When HoOF [R-3m] (at 300 K) is calculated with r2SCAN, the phonon thermal conductivity (κph) is 6.7 W/m·K, the κL (isotopically pure) is 6.7 W/m·K, the κ_lat (grain size 100 nm) is 4.7 W/m·K, the lattice thermal diffusivity is 2.5 mm²/s, the isochoric volumetric heat capacity is 2.69 MJ/(m³ K) and the anharmonic phonon line width in % of frequency (heat-capacity-weighted average) is 2.9.
We ran r2SCAN on B5CuO10Tm [Ibam] (temp. 600 K) and found that its a-axis phonon thermal conductivity κph is 1.5 W/m·K, its κ_lat (b axis) is 3.1 W/m·K and its lattice thermal conductivity along the c axis is 5.6 W/m·K.